Simulation summary

Calculations on N at the O position in GaGeO3 (P-31m, #162) with HSE06 hybrid DFT yield an acceptor ionization energy (0/-) of 2.07 eV and a (0/-) thermodynamic transition level below the conduction band edge of 1.86 eV. With r2SCAN with HSE06 band edges, we obtain for Al at the Be position in BeAg2SiS4 (I-4, #82) a (+/-) thermodynamic transition level above the valence band edge of 3.04 eV and a (+/-) thermodynamic transition level below the conduction band edge of 0.34 eV. With HSE06 hybrid DFT, we obtain for O at the P position in β-cadmium diphosphide (8b site (0.02, 0.02, 0.63)) a (+/-) thermodynamic transition level above the valence band edge of 1.12 eV and a (+/-) thermodynamic transition level below the conduction band edge of 1.02 eV. With r2SCAN+rVV10 with HSE06 band edges, we obtain for an Al vacancy in ordered Ga0.5Al0.5Te (P-6m2, #187) an acceptor ionization energy (0/-) of 0.05 eV and a (0/-) thermodynamic transition level below the conduction band edge of 1.14 eV.